Relaxed structures from a DFT study of a free-standing 1.97 nm diameter [111] nanowire of Ta (Im-3m); 48 atoms per repeat

They can include metastable forms, forms that only their symmetry keeps from distorting, and reference structures, such as a clean host or a free molecule. Many lattices were held, and may come from another functional.

A wire (48 Ta atoms), relaxed in PBEsol:
48
Lattice="2.8655 0 0 0 30 0 0 -15 25.9808" pbc="T F F"
Ta 0.035 6.174 4.633
Ta 0.92 8.825 4.633
Ta 1.963 3.633 4.726
Ta 1.858 11.367 4.726
Ta 0.036 2.255 6.869
Ta 0.97 4.86 6.893
Ta 1.91 7.5 6.872
Ta 2.851 10.14 6.893
Ta 0.919 12.745 6.868
Ta 0.955 0.911 9.186
Ta 1.922 3.492 9.15
Ta 2.859 6.162 9.164
Ta 0.962 8.838 9.164
Ta 1.899 11.508 9.15
Ta 0 14.089 9.186
Ta 2.854 2.17 11.439
Ta 0.955 4.827 11.447
Ta 0 10.174 11.447
Ta 0.967 12.83 11.439
Ta 1.875 -0.424 11.509
Ta 1.91 7.5 11.467
Ta 1.946 15.424 11.509
Ta 1.917 3.517 13.745
Ta 1.903 11.483 13.745
Ta 2.813 -1.591 13.774
Ta 0.94 0.899 13.753
Ta 0 6.18 13.752
Ta 0.955 8.82 13.752
Ta 0.015 14.101 13.753
Ta 1.008 16.591 13.774
Ta 1.875 -0.4 16.021
Ta 0 2.201 16.05
Ta 0.955 12.799 16.05
Ta 1.946 15.4 16.021
Ta 0.948 4.855 16.062
Ta 1.91 7.5 16.078
Ta 0.007 10.145 16.062
Ta 0.99 0.925 18.317
Ta 1.925 3.539 18.326
Ta 1.895 11.461 18.326
Ta 2.83 14.075 18.317
Ta 0.011 6.178 18.382
Ta 0.943 8.822 18.382
Ta 0.053 2.276 20.472
Ta 0.902 12.724 20.472
Ta 0.991 4.821 20.593
Ta 1.91 7.5 20.599
Ta 2.83 10.179 20.593

A wire (48 Ta atoms), relaxed in r2SCAN:
48
Lattice="2.8655 0 0 0 30 0 0 -15 25.9808" pbc="T F F"
Ta 0.047 6.16 4.558
Ta 0.908 8.84 4.558
Ta 1.99 3.586 4.65
Ta 1.83 11.413 4.65
Ta 0.054 2.193 6.806
Ta 0.982 4.827 6.833
Ta 1.91 7.5 6.807
Ta 2.839 10.173 6.834
Ta 0.902 12.807 6.806
Ta 0.956 0.84 9.146
Ta 1.929 3.442 9.106
Ta 2.861 6.141 9.12
Ta 0.96 8.859 9.12
Ta 1.892 11.558 9.106
Ta 0 14.16 9.146
Ta 2.848 2.107 11.418
Ta 0.955 4.793 11.427
Ta 0 10.207 11.427
Ta 0.973 12.893 11.418
Ta 1.857 -0.51 11.486
Ta 1.91 7.5 11.452
Ta 1.964 15.51 11.486
Ta 1.915 3.469 13.749
Ta 1.906 11.532 13.749
Ta 2.785 -1.68 13.771
Ta 0.928 0.831 13.754
Ta 0 6.168 13.759
Ta 0.955 8.832 13.76
Ta 0.027 14.169 13.754
Ta 1.035 16.679 13.771
Ta 1.863 -0.473 16.046
Ta 1.957 15.473 16.045
Ta 0 2.145 16.082
Ta 0.951 4.827 16.102
Ta 1.91 7.5 16.117
Ta 0.004 10.173 16.102
Ta 0.955 12.855 16.082
Ta 1.002 0.868 18.367
Ta 1.937 3.505 18.384
Ta 0.018 6.165 18.447
Ta 0.937 8.835 18.447
Ta 1.883 11.495 18.384
Ta 2.819 14.132 18.367
Ta 0.08 2.234 20.55
Ta 0.875 12.766 20.55
Ta 1.008 4.798 20.679
Ta 1.91 7.5 20.68
Ta 2.812 10.202 20.679
